Computed values

[HSE06] Mg4Ag3Sn intermetallic (space group R-3m), (11-20) facet, 7.1 Å thick (remark: doubtful: it includes the strain energy of another functional's geometry): E_surf = 0.66 J/m2